1. AlN (aluminum nitride), nitrogen on the aluminum site, q = +1, S = 1/2, approximate Cs symmetry: PBEsol on HSE06 geometries sum of Al atomic spin populations 0.12 electrons, sum of N atomic spin populations 0.88 electrons
2. gaseous BH2Et, name: ethylborane: ωB97M-V without VV10//ωB97X-D3(BJ) (remark: not checked against measurements) rotationally averaged electronic polarisability in the static limit 6.22 Å^3
3. intermediate in the aqueous oxidation of the Si-Sn bond of SiH2(OH)-SnH3 (a cluster model of SiGeSn) by H2O2, 3 further explicit waters, etchant at 1 mol/L, multistep oxidation; at this point: with the bond broken and a new group on the center: B3LYP-D4/C-PCM Si-Sn bond distance (bond to the leaving group) 4.404 Å
4. amorphous-phase InGaZnO4, Zn atom (neighbours O at 1.88, 1.98 and 2.06 Å; H at 1.71 Å; nearest metal Ga at 2.81 Å; 1.71 Å from the defect) at an O vacancy holding one H (charge +1; as H on metal; the missing O was bonded to 1 Ga and 2 Zn; nearest metals Zn at 1.9 Å, Zn at 2.1 Å, Ga at 2.1 Å, Zn at 2.8 Å and In at 3.3 Å): DFT (r2SCAN) (remark: not checked against measurements; a learned potential made the glass; includes a lasting rearrangement of the glass; without the cell's charged background, about 0.2 eV higher per unit of positive charge; with the core hole its sign may differ) Zn 1s binding energy shift in the initial-state approximation, relative to the Zn mean in the pristine film 0.72 eV, Zn 1s binding energy shift without final-state effects, relative to the same atom in the absence of the defect 0.85 eV
5. Mo2C in Pbcn, r2SCAN structure, axes a < c < b: r²SCAN + spin-orbit coupling ρ₀λ product along a (constant mean free path approximation) 9.99 ×10⁻¹⁶ Ω m², ρλ along the b axis at constant λ 14.1 ×10⁻¹⁶ Ω m², ρ₀λ product along c (constant mean free path approximation) 9.66 ×10⁻¹⁶ Ω m², resistivity × mean free path (constant MFP, based on direction-averaged conductivity) 10.9 ×10⁻¹⁶ Ω m²
6. O vacancy near the interface of amorphous Al2O3 on bixbyite In2O3(001), 0.1 Å into the bixbyite In2O3 from interface 2, total charge +1, reaction: H in the O vacancy → the vacancy + H on a nearby anion: DFT (r2SCAN) (remark: one path at one site in one model; may include a change elsewhere in the stack; not checked against measurements) forward activation energy 1.48 eV, reverse barrier 1.91 eV, reaction energy -0.43 eV
7. gas-phase ion-pair formation e⁻ + SiF(NMe2)2 → SiF(NMe2)⁺ + NMe2⁻ + e⁻: PBE0-D3(BJ)//ωB97X-D3(BJ) (remark: not checked against measurements) 0 K thermochemical threshold energy 10.28 eV
8. hydroxylated α-Al2O3 (0001) facet with bridge-bonded OH at a surface concentration of 15.3/nm², C atom (in C6H15O3Si; bonded to 3 H and C; one of 3 alike) of the adsorbed product of the step O-H* + Si(OEt)4 → O-Si(OEt)3* + EtOH, surface coverage 0.73 nm⁻²: PBEsol ΔSCF on r²SCAN+rVV10 geometries (remark: not checked against measurements; the product may have lower forms) core-level C 1s binding-energy shift (relative to C bonded to 3 H and C in gaseous Si(OEt)4) -0.59 eV